Simulation summary

compound & symmetry & case & method & remark & result \\
\hline
single Sb_Si defect 2.7 Å beneath the Si-terminated IrSi(011) surface & - & lattice constants ordered b < a < c & RPBE on rescaled rev-vdW-DF2 geometries & the same calculation in rev-vdW-DF2 missed its lab check on pure metals; reference state: a whole plane shifted sideways, so it may depend on the slab's size & ΔE_seg (this site minus the equivalent site at 4.5 Å depth) 0.13 eV \\
Al-Sc compound Al3Sc & Pm-3m, No. 221 & Zr on Sc's site at the superlattice intrinsic stacking fault on (111), 1/3[-1-12] translation across the fault plane & RPBE on r2SCAN geometries & not checked against measurements & segregation energy at the site closest to the fault plane (negative = bound) 0.079 eV; segregation energy at the lowest-energy site near the fault (negative = bound) 0.017 eV \\
SiC & F-43m, No. 216 & B on C's site at the intrinsic stacking fault on (111), q = -1 & HSE06 on r2SCAN geometries (VASP) & not checked against measurements; uncertain by about 0.01 eV from the potential step across the fault & dopant segregation energy at the site closest to the fault plane, taken from the side of the polar fault with the lower dopant energy, negative values meaning segregation is favored 0.063 eV; dopant segregation energy at the most favorable site near the fault, taken from the side of the polar fault with the lower dopant energy, negative values meaning segregation is favored -0.039 eV \\
Nb & Im-3m, No. 229 & Ta on Nb's site at the top of the slip by 1/2[1-11] on (110) & PBEsol on r2SCAN geometries & not checked against measurements & segregation energy at the site closest to the fault plane (negative = bound) 0.015 eV; segregation energy at the lowest-energy site near the fault (negative = bound) -0.006 eV \\
B substituting for one Ti atom 4.2 Å beneath the Si-terminated (021) surface of C49-TiSi2 & - & axes a < c < b, B relaxes off the site & RPBE on rescaled rev-vdW-DF2 geometries & the same calculation in rev-vdW-DF2 missed its lab check on pure metals; the real surface would probably be partly covered by its own adatoms; metastable, as a structure with a displaced host atom lies lower; reference state: a host atom moved far off its site & ΔE_seg (this site minus the equivalent site at 4.5 Å depth) 0.29 eV \\
Ru-Al compound RuAl & Pm-3m, No. 221 & Pt on Al's site at the top of the slip by [001] on (110) & r2SCAN & not checked against measurements; the reference site may not be converged; this method probably overstates the magnetism; the straight path's top, though a path that relaxes sideways is lower & segregation energy at the site closest to the fault plane (negative = bound) 0.846 eV; segregation energy at the lowest-energy site near the fault (negative = bound) -0.097 eV \\
aluminum nitride AlN & P63mc, No. 186 & Ge on Al's site at the I2 stacking fault on (0001), q = +1 & HSE06 on r2SCAN geometries & not checked against measurements & dopant segregation energy at the site closest to the fault plane, taken from the side of the polar fault with the lower dopant energy, negative values meaning segregation is favored 0.230 eV; dopant segregation energy at the most favorable site near the fault, taken from the side of the polar fault with the lower dopant energy, negative values meaning segregation is favored 0.001 eV \\
CdTe & F-43m & Br on Te's site at the intrinsic stacking fault on (111), charge +1 & PBEsol on r2SCAN geometries & not checked against measurements & dopant segregation energy at the site closest to the fault plane, taken from the side of the polar fault with the lower dopant energy, negative values meaning segregation is favored -0.007 eV; dopant segregation energy at the most favorable site near the fault, taken from the side of the polar fault with the lower dopant energy, negative values meaning segregation is favored -0.010 eV \\
Sb_Ni defect 0.7 Å beneath the Si-terminated (111) surface of NiSi2 & - & relaxed Sb position: off-site & RPBE on rescaled rev-vdW-DF2 geometries & the same calculation in rev-vdW-DF2 missed its lab check on pure metals; reference state: metastable, as a structure with a displaced host atom lies lower & ΔE_seg (this site minus the equivalent site at 3.8 Å depth) -3.84 eV \\
Mo & Im-3m & interstitial B at the coherent twin boundary on (112) & RPBE on r2SCAN geometries & not checked against measurements; may not be converged with the cell's size & segregation energy at the lowest-energy site in the fault (negative = bound) -1.213 eV \\
Hf_Ti defect 1.3 Å beneath the Al-terminated (110) surface of Al3Ti & - & - & BEEF-vdW on rescaled rev-vdW-DF2 geometries & the same calculation in rev-vdW-DF2 missed its lab check on pure metals; reference state: run without spin, though it may be magnetic & ΔE_seg (this site minus the equivalent site at 4.0 Å depth) -0.01 eV \\
Au & Fm-3m & Te on Au's site at the intrinsic stacking fault on (111) & PBEsol on rescaled r2SCAN geometries (VASP) & not checked against measurements & segregation energy at the site closest to the fault plane (negative = bound) -0.147 eV \\
indium arsenide InAs & F-43m, No. 216 & Ca on In's site at the antiphase boundary on (110), after shear displacement parallel to the boundary plane, starting from the ideal structure, defect charge q = -1 & HSE06 on r2SCAN geometries & not checked against measurements; the reference site may not be converged & segregation energy at the site closest to the fault plane (negative = bound) 0.747 eV; segregation energy at the lowest-energy site near the fault (negative = bound) -0.141 eV \\
BN & F-43m, No. 216 & C on B's site at the coherent twin boundary on (111), ortho-twin, in the +1 charge state & HSE06 on r2SCAN geometries & not checked against measurements & dopant segregation energy at the site closest to the fault plane, taken from the side of the polar fault with the lower dopant energy, negative values meaning segregation is favored 0.079 eV; dopant segregation energy at the most favorable site near the fault, taken from the side of the polar fault with the lower dopant energy, negative values meaning segregation is favored -0.022 eV \\
gallium nitride GaN & F-43m, No. 216 & In on Ga's site at the intrinsic stacking fault on (111), q = 0 & PBEsol on r2SCAN geometries & not checked against measurements & segregation energy at the site closest to the fault plane (negative = bound) -0.008 eV; segregation energy at the lowest-energy site near the fault (negative = bound) -0.008 eV \\
titanium nitride TiN & Fm-3m, No. 225 & Hf on Ti's site at the top of the slip by 1/2[1-10] on (110) & PBEsol on r2SCAN geometries & not checked against measurements & segregation energy at the site closest to the fault plane (negative = bound) 0.062 eV; segregation energy at the lowest-energy site near the fault (negative = bound) 0.026 eV \\
zinc selenide ZnSe & F-43m, No. 216 & Na on Zn's site at the coherent twin boundary on (111), ortho-twin, in the -1 charge state & HSE06 on r2SCAN geometries & not checked against measurements & dopant segregation energy at the site closest to the fault plane, taken from the side of the polar fault with the lower dopant energy, negative values meaning segregation is favored -0.019 eV \\
Rh & Fm-3m, No. 225 & Co on Rh's site at the coherent twin boundary on (111) & r2SCAN & not checked against measurements & segregation energy at the site closest to the fault plane (negative = bound) -0.054 eV; segregation energy at the lowest-energy site near the fault (negative = bound) -0.055 eV \\
Pt & Fm-3m, No. 225 & Re on Pt's site at the intrinsic stacking fault on (111) & PBEsol on r2SCAN geometries & not checked against measurements & segregation energy at the site closest to the fault plane (negative = bound) -0.048 eV \\
tantalum silicide TaSi2 & P6222, No. 180 & B on Si's site at the stacking fault on (0001), 1/6[2-1-10] translation across the fault plane & PBEsol on r2SCAN geometries & not checked against measurements & segregation energy at the site closest to the fault plane (negative = bound) 0.139 eV; segregation energy at the lowest-energy site near the fault (negative = bound) -0.010 eV \\
Ge & Fd-3m & C on Ge's site at the intrinsic stacking fault on (111), charge 0 & r2SCAN (VASP) & not checked against measurements & segregation energy at the site closest to the fault plane (negative = bound) 0.039 eV; segregation energy at the lowest-energy site near the fault (negative = bound) -0.007 eV; change in fault energy per 1% of sites, estimated for a dilute random solid solution -0.7 mJ/m² \\
Ir & Fm-3m & V on Ir's site at the coherent twin boundary on (111) & r2SCAN & not checked against measurements; the reference site may not be converged & segregation energy at the site closest to the fault plane (negative = bound) -0.122 eV; segregation energy at the lowest-energy site near the fault (negative = bound) -0.140 eV \\
Cu & Fm-3m, No. 225 & Ga on Cu's site at the top of the slip by 1/6[11-2] on (111) & RPBE on r2SCAN geometries & not checked against measurements & segregation energy at the site closest to the fault plane (negative = bound) -0.043 eV \\
Re & P63/mmc, No. 194 & interstitial O at the I2 stacking fault on (0001) & PBEsol on r2SCAN geometries & not checked against measurements & segregation energy at the lowest-energy site in the fault (negative = bound) -0.041 eV \\
Si & Fd-3m, No. 227 & interstitial Fe at the coherent twin boundary on (111), q = 0 & r2SCAN & not checked against measurements & segregation energy at the lowest-energy site in the fault (negative = bound) -0.016 eV \\
Ti & P63/mmc, No. 194 & S on Ti's site at the I2 stacking fault on (0001) & PBEsol on r2SCAN geometries & not checked against measurements; the reference site may not be converged; a lower structure may be missing & segregation energy at the site closest to the fault plane (negative = bound) -0.307 eV \\
B replacing one Si atom at a depth of 3.1 Å in Ni-terminated δ-Ni2Si(100) & - & lattice constants ordered b < a < c & rev-vdW-DF2 & this method missed its lab check on pure metals & ΔE_seg (this site minus the equivalent site at 3.5 Å depth) 0.06 eV \\
Al & Fm-3m, No. 225 & Fe on Al's site at the top of the slip by 1/6[11-2] on (111) & PBEsol on r2SCAN geometries & not checked against measurements; the reference site may not be converged; this method finds another magnetic state & segregation energy at the site closest to the fault plane (negative = bound) 0.134 eV; segregation energy at the lowest-energy site near the fault (negative = bound) -0.043 eV \\
Si occupying a single Zr vacancy 4.3 Å below the ZrSi2(021) surface with Si termination & - & axes c < a < b & r2SCAN+rVV10 on rescaled rev-vdW-DF2 geometries & the same calculation in rev-vdW-DF2 missed its lab check on pure metals; reference state: metastable, as a structure with a displaced host atom lies lower & ΔE_seg (this site minus the equivalent site at 4.6 Å depth) 0.03 eV \\
single O_Si defect 1.5 Å beneath the Si-terminated CoSi2(111) surface & - & - & rev-vdW-DF2 & this method missed its lab check on pure metals; the thin clean slab is slightly more stable with its upper planes slid; metastable, as the impurity lies over 1 eV lower away from the site; reference state: in this small cell a structure with slid planes lies lower & ΔE_seg (this site minus the equivalent site at 6.1 Å depth) 0.80 eV \\
aluminum arsenide AlAs & F-43m, No. 216 & In on Al's site at the antiphase boundary on (110), after shear displacement parallel to the boundary plane, starting from the ideal structure, defect charge q = 0 & r2SCAN & not checked against measurements; the reference site may not be converged & segregation energy at the site closest to the fault plane (negative = bound) -0.287 eV \\
aluminum antimonide AlSb & F-43m, No. 216 & Sn on Al's site at the intrinsic stacking fault on (111), q = +1 & PBEsol on rescaled r2SCAN geometries (VASP) & not checked against measurements; uncertain by about 0.005 eV from the potential step across the fault & dopant segregation energy at the site closest to the fault plane, taken from the side of the polar fault with the lower dopant energy, negative values meaning segregation is favored -0.004 eV; dopant segregation energy at the most favorable site near the fault, taken from the side of the polar fault with the lower dopant energy, negative values meaning segregation is favored -0.008 eV \\